According to r²SCAN, monoclinic KEr(SO4)2 (potassium erbium bis(sulfate)) (P21/c) (temperature: 300 K) has a median free path (heat carriers) of 8.3 nm and a median lifetime (heat carriers) of 3.5 ps. According to r2SCAN+rVV10, Pt(NO3)2 (P21/c) (at 300 K) has a median free path (heat carriers) of 26 nm and a median lifetime (heat carriers) of 11 ps. At the r²SCAN level, triclinic CsPt(SO4)2 (P-1) (temperature: 300 K) shows a median free path (heat carriers) of 4.9 nm. At the r²SCAN level, KCdZn2(BO3)2F (P-31c) (at 300 K) shows a median free path (heat carriers) of 19 nm and a median lifetime (heat carriers) of 5.6 ps.